Computed values

Task: estimate the r2SCAN on r2SCAN+rVV10 geometries result for a surface W atom (bonded to 10 W, and to O of the adsorbate; level with the adsorbate-free surface's top heavy atom; one of 4 alike) beside reacted O2 (split into 2 × O (on W)) on bare W(110) slab (coverage 0.88 per nm²) (remark: other products may be lower).
Answer: Bader charge of W (ground state) 0.34 e, Bader charge of W (with the core hole, counting its charge) -0.20 e and range of the initial-state W 4f7/2 shifts over the like atoms (highest less lowest) 0.22 eV